DFT results

Ir2NiCuAl6 intermetallic (Amm2, no. 38) by DFT (r2SCAN) => calculated density 8.211 g/cm^3, mean NN distance 2.546 Å, lattice parameter along the a axis 4.407 Å, length of lattice vector b 4.408 Å, c 13.92 Å, ⟨d⟩ from the Ir site to its 14 NNs 2.775 Å
zirconium mercury antimonide (ZrHg2Sb) (I-4m2, no. 119) by DFT (PBEsol) => calculated density 11.74 g/cm^3, mean NN distance 3.015 Å, lattice parameter along the a axis 4.263 Å, c 9.556 Å, ⟨d⟩ from the Hg site to its 12 NNs 3.139 Å
KRb5Ag2Br4 (C2/m) by hybrid DFT (HSE06) => calculated density 3.138 g/cm^3, mean NN distance 3.465 Å, lattice parameter along the a axis 8.640 Å, length of lattice vector b 15.11 Å, c 8.638 Å, β (conventional cell) 109.9 °
Ta3Si5C8 (P3m1, no. 156) by DFT (r2SCAN) => calculated density 6.841 g/cm^3, mean NN distance 1.938 Å, lattice parameter along the a axis 3.181 Å, c 21.59 Å, ⟨d⟩ from the Ta site to its 4 NNs 2.074 Å
BaYZn2Ga2 intermetallic (P-3m1, no. 164) by DFT (r2SCAN) => calculated density 5.764 g/cm^3, mean NN distance 2.835 Å, lattice parameter along the a axis 4.504 Å, c 8.139 Å, ⟨d⟩ from the Ba site to its 14 NNs 3.688 Å
CaZnOTe (P63mc) by DFT (PBEsol) => calculated density 4.935 g/cm^3, mean NN distance 2.191 Å, lattice parameter along the a axis 4.009 Å, c 12.04 Å, ⟨d⟩ from the Ca site to its 3 NNs 2.356 Å
Ti8Ni intermetallic (I4/mmm, no. 139) by DFT (r2SCAN) => calculated density 5.043 g/cm^3, mean NN distance 2.714 Å, lattice parameter along the a axis 9.779 Å, c 3.041 Å, ⟨d⟩ from the Ti site to its 14 NNs 2.950 Å
cadmium copper oxide (CdCu2O3) (Cmmm, no. 65) by DFT (r2SCAN) => calculated density 6.872 g/cm^3, mean NN distance 1.990 Å, lattice parameter along the a axis 3.869 Å, length of lattice vector b 11.37 Å, c 3.159 Å, ⟨d⟩ from the Cd site to its 8 NNs 2.479 Å